Crystal; Space group; Functional; Magnetic moment [μB/atom]
tetragonal bismuthyl chloride; -; DFT-r2SCAN; 0.00
Hf5Re2; P6_3/mmc, no. 194; DFT-r2SCAN; 0.00